Simulation summary

Crystal	Method	Result
As at film void site 3 (neighbors Ti ×4, Si ×4) in a-Ti<sub>0.50</sub>Si<sub>0.50</sub>/Si contact stack sample #17	r²SCAN	volume added by the dopant 15.5 Å³; energy left once the dopant is taken out -3e-05 eV; volume change left once the dopant is taken out, in size 0.046 Å³
(21-30) ruthenium grain boundary (form 2) containing both sulfur (position 1) and oxygen (position 3) as interstitial impurities	r2SCAN (on a learned potential's structure)	specific resistance 1.335 fΩ m²